hafnium niobium vanadium carbide (HfNbV2C4) in #10
functional: r2SCAN meta-GGA
density: 8.437 g/cm³
mean distance to the nearest neighbour: 2.149 Å
lattice constant a: 5.315 Å
lattice constant b: 3.091 Å
lattice constant c: 5.356 Å
β of the conventional cell: 109.6 °